Zr3CTe (No. 63) | r2SCAN+rVV10 | highest zone-centre line's slope with pressure 4.37 cm⁻¹ per GPa | highest zone-centre line's Grüneisen parameter 0.99 | highest Raman-active line's slope with pressure 2.61 cm⁻¹ per GPa | least Grüneisen parameter of a zone-centre line above 50 cm⁻¹ 0.94 | bulk modulus under hydrostatic pressure 133 GPa | highest vibration at Γ, without the longitudinal shift 587 cm⁻¹